crystal; case; theory; remark; log10 of the forward rate constant in s⁻¹ at 200 °C; log10 of the forward rate constant in s⁻¹ at 300 °C; log10 of the forward rate constant in s⁻¹ at 400 °C
the reaction Ru(CH2CHCHCH2)(PhEt)* → Ru(CH2CHCHCH2)* + PhEt* on Ru(0001) precovered with 3.8 NH per nm²; 1.59 nm² cell, PhEt: ethylbenzene; harmonic transition-state theory on rev-vdW-DF2; "this method missed its lab check on clean surfaces' barriers; a bond is so stretched that an adsorbate may be little more than its pieces; may be too fast, as any rise to the separated fragments isn't counted"; 9.6; 10.1; 10.5